We ran rev-vdW-DF2 on adsorbed CH on the (10-11) surface of ruthenium (supercell area of 0.93 nm²) and found that its work function Φ at 9.7 nm⁻² is 4.38 eV, its q_Bader per adsorbate (average, 9.7 nm⁻²) is -0.50 e, its work function Φ at 11.9 nm⁻² is 4.15 eV, its q_Bader per adsorbate (average, 11.9 nm⁻²) is -0.45 e, its work function Φ at 15.1 nm⁻² is 3.85 eV and its q_Bader per adsorbate (average, 15.1 nm⁻²) is -0.42 e.
We ran r2SCAN+rVV10//rev-vdW-DF2 on BF_ads → B_ads + F_ads on the (110) surface of molybdenum (remark: not checked against measurements) and found that its energy change of the surface reaction, each species adsorbed on its own is 0.20 eV.
We ran LAK on r2SCAN geometries on an O atom (bonded to 3 In and 1 Ga; 3.81 Å from the defect) at interstitial H (charge -1; as H on metal; nearest metals Zn at 1.7 Å, In at 1.9 Å, Zn at 2.4 Å, In at 3.1 Å and Ga at 3.5 Å) in glassy InGaZnO4 (remark: such values missed their lab check; a learned potential made the glass; usually not the lowest form at this charge) and found that its NQCC C_Q for ¹⁷O is 2.15 MHz.
When Ca-substituted polar orthorhombic ZrO2 with Ca on 3.12% of cation sites and 1.56% of the O sites vacant to compensate it ((111) thin film, in-plane biaxial strain -1%, one Zr31CaO63 quasirandom supercell, homogeneous ferroelectric switching along the polar/spacer layer-exchange path) is calculated with r2SCAN (remark: not checked against measurements), the polarization switching barrier is 40.3 meV per formula unit, the energy of the polarization-reversed state with respect to the starting state, for a fixed dopant arrangement is 22.0 meV per formula unit and the switched charge density along c divided by two (P_s) is 48.8 μC/cm2.
We ran r2SCAN + Boltzmann transport with a constant relaxation time on LiMg2Tl (#225) (relaxed using the r2SCAN functional) (remark: this method missed its lab check on Hall coefficients for a constant mean free path; the lattice has imaginary phonons at 295 K in one or more functionals) and found that its ordinary Hall coefficient R_0 in the weak-field limit at 295 K (negative for electron-like carriers) is 9.09 ×10⁻¹⁰ m³/C.
We ran PBEsol (partly with r2SCAN force constants) + T-matrix and Boltzmann transport on a substitutional sodium dopant (NaC) in cubic diamond (C) (defect charge +1, spin moment 2 μ_B, concentration 1·10²⁰ cm⁻³, neglecting scattering by free electrons and holes) (remark: the same calculation in r2SCAN missed its lab check on dopants that give free carriers; leaves out scattering by the defect's spin or reorientation; rough, as its spin state depends on the k-points; sensitive to a small gap between the defect's levels) and found that its phonon thermal conductivity degradation (T = 300 K) is 76 % and its defect-induced thermal resistivity at 300 K is 1.4 m K/kW.
When Er-doped wurtzite GaN with Er on 25% of cation sites (σ = 0, Ga36Er12N48 SQS (one configuration), lowest path found for P reversal of 48 f.u., no constraint on the path) is calculated with r2SCAN (remark: not checked against measurements), the polarization switching barrier is 91.2 meV per formula unit.
When a Zn atom (neighbours O at 1.89, 1.97 and 2.04 Å; nearest metal Ga at 2.61 Å; 2.54 Å from the defect) at an O vacancy holding one H (charge 0; as H on metal; the missing O was bonded to 2 Ga and 1 Zn; nearest metals Ga at 1.9 Å, Ga at 2.0 Å, Ga at 2.5 Å, Zn at 2.5 Å and Zn at 3.1 Å) in amorphous Ga-Zn-O with Ga:Zn = 1:5 is calculated with LAK on r2SCAN geometries (remark: a learned potential made the glass; this form is never the stable one in HSE06), the s-orbital spin population in the atom's PAW sphere is 0.023 electrons, the p-projected spin density integrated over the atomic PAW sphere is 0.027 electrons and the d-orbital spin population in the atom's PAW sphere is 0.033 electrons.
When an isolated system of one neutral sodium atom and one neutral osmium atom (lowest electronic state found, relative to the separated-atom limit) is calculated with scalar-relativistic PBE0 (remark: not checked against measurements; lacks spin-orbit coupling, which matters here), the V(r = 1.5 Å) is 11.20 eV, the V(r = 1.6 Å) is 7.737 eV, the V(r = 1.8 Å) is 3.033 eV, the V(r = 2 Å) is 0.720 eV, the V(r = 2.2 Å) is -0.452 eV and the V(r = 2.4 Å) is -1.001 eV.
We ran r2SCAN-D4//ωB97X-D3(BJ) on the gas-phase electron-impact dissociative ionization e + Ir(C2H4)(CO) → Ir(CO)⁺ + C2H4 + 2e (remark: not checked against measurements) and found that its 0 K thermochemical threshold energy is 10.51 eV.
When N2O adsorbed on a bare TiN(100) slab (molecularly adsorbed at 0.86 per nm²) is calculated with r2SCAN+rVV10 (remark: at best metastable, as a reacted form is lower in r2SCAN+rVV10), the min. d(N–Ti), adsorbate N to surface Ti is 1.94 Å, the min. d(O–Ti), adsorbate O to surface Ti is 2.14 Å, the largest Δd(N-O) on adsorption is 0.140 Å and the largest-magnitude change in N-N bond length on adsorption (signed) is 0.079 Å.
When Al-site Pt impurity at the edge dislocation (b = 1/2⟨110⟩) in Al (#225) (b = 1/2⟨110⟩, ξ ∥ ⟨112⟩, (111) glide plane, defect repeated periodically every 9.8 Å along the line) is calculated with r2SCAN on PBEsol geometries (remark: this method missed its lab check), the dislocation binding energy E_b (E_b > 0 means attraction) is 0.26 eV.
When a short-circuited Mo(110)/Hf0.5Zr0.5O2(001)/Mo(110) capacitor with a polar Pca2_1 film (8 cation planes thick, ordered alloy, bcc Mo strained to fit the film, abrupt single-domain model, polarization counted from cubic fluorite, with 1/2 O added and 1/2 H added for each outermost cation at its top interface, polarized away from the top interface) is calculated with TASK on r2SCAN+rVV10 geometries (remark: not checked against measurements), the out-of-plane internal field E_int in the film (positive if parallel to the polarization) is -2.6 MV/cm.
We ran PBEsol + Boltzmann transport with a constant relaxation time on Li3Au (#225) (relaxed using the r2SCAN functional) (remark: the same calculation in r2SCAN missed its lab check on Hall coefficients for a constant mean free path; the lattice has imaginary phonons at 295 K in one or more functionals; the mean Hall coefficient's sign depends on the scattering that is assumed) and found that its ordinary Hall coefficient R_0 in the weak-field limit at 295 K (negative for electron-like carriers) is 0.811 ×10⁻¹⁰ m³/C.
When the reaction CoCp(CO)2* → CoCp(CO)* + CO* on Co(0001) is calculated with rev-vdW-DF2 (remark: this method puts whole depositions too far uphill), the energy change of the surface reaction, each species adsorbed on its own is -0.28 eV.
When Ce on Al's site in α-Al2O3 (R-3c) (charge +1, no free-carrier scattering, 1e20 defects/cm³, averaged over directions) is calculated with PBEsol (partly with r2SCAN force constants) + T-matrix and Boltzmann transport (remark: the same calculation in r2SCAN missed its lab check on dopants that give free carriers; the defect's scattering is probably a little low; may not be converged in the phonon mesh), the phonon thermal conductivity degradation (T = 300 K) is 34 % and the defect-induced thermal resistivity at 300 K is 14 m K/kW.